DFT results

* Ga$_2$B$_4$N$_3$P$_3$ (C222), constrained to the Al$_2$B$_4$N$_3$P$_3$ lattice: DFT (LDA) (remark: doubtful: the gap is so narrow that the bands may be crossed or inverted) theoretical electronic band gap 0.12 eV
* zinc tin sulfide (ZnSnS$_3$) (R$\bar{3}$): r²SCANh theoretical electronic band gap 2.27 eV
* W-Pt compound WPt$_5$ (P$\bar{6}$2m), at 1.5 GPa: DFT (LDA) theoretical electronic band gap 0.00 eV
* strontium magnesium selenide (SrMgSe$_2$) (R$\bar{3}$m): DFT (LDA) theoretical electronic band gap 2.07 eV
* SnGe$_5$C$_2$ (Cmm2): HSE03 theoretical electronic band gap 0.00 eV
* Y-Cu-Au compound Y$_2$CuAu (Fm$\bar{3}$m): DFT-HSE06 theoretical electronic band gap 0.00 eV
* Hf-Au-Al compound HfAuAl (F$\bar{4}$3m), under biaxial strain of +1% in the (001) plane: DFT-HSE06 theoretical electronic band gap 0.89 eV
* LaRh2PtB (P4/mmm): DFT (LDA) theoretical electronic band gap 0.00 eV